Simulation summary

(110) orthorhombic Cd<sub>5</sub>Ga<sub>6</sub>O<sub>14</sub> surface (space group #36), slab: large
functional: r²SCAN
adsorption energy of OH by the try's functional: 1.15 eV

(110) orthorhombic Ca<sub>5</sub>Ga<sub>6</sub>O<sub>14</sub> surface (space group #36), slab: large
functional: r²SCAN
adsorption energy of OH by the try's functional: 0.96 eV